Calculations on Se on the Br site (next to 3 Pb) in a sheet of CaPb$_2$Br$_6$ (1 in 18) with r2SCAN yield an ionization potential of 6.9 eV.
With PBEsol, we obtain for a free-standing 2D crystal of nickel diselenide an ionization potential of 5.0 eV.
With PBEsol, we obtain for silicon(001) surface in P2$_1$/m, monoclinic (15.7 Å film, hydrogen-capped) an ionization potential of 4.2 eV.
With HSE06+D3, we obtain for a free-standing 2D crystal of Hf$_3$TiS$_2$Se$_6$ in C2/m, monoclinic (1 layer) an ionization potential of 6.1 eV.